Formula  Symmetry  Case  Theory  Remark  Result
thortveitite-type yttrium disilicate  -  Cr_Si defect, 25% Cr  r2SCAN+rVV10  -  total spin moment ms of the cell 2 μB; maximum local spin moment 1.466 μB
tetragonal MgRh₂Al  P4/mmm, no. 123  In_Mg defect, 1 in 8  r2SCAN+SOC  -  substitutional energy -0.22 eV
monoclinic YbFeGe  C2/m, no. 12  (010) surface plane, 4.1 Å film  HSE06  doubtful  WF 3.31 eV
Hf2C  R-3m  (11-20) surface, 8.2 Å film  MVS  -  WF 3.35 eV
hexagonal ZrNiGe  P6₃mc, no. 186  (101̄0) surface plane, 14.1 Å film  HSE06  -  computed bandgap 0.00 eV
rhombohedral CdCoC₂O₆  R3̄, no. 148  -  HSE06  -  computed largest eigenvalue gap in the neighborhood of the Fermi level 4.474 eV; computed E_LUMO − E_HOMO 4.474 eV; maximum local spin moment 2.731 μB
Rb2NiH4  I4/mmm  (100) surface, 8.8 Å film  PBEsol  -  computed bandgap 1.29 eV
InGaSSe  P3m1  sheet, 4 layers  HSE06+D3  -  energy of cleavage 0.20 J m-2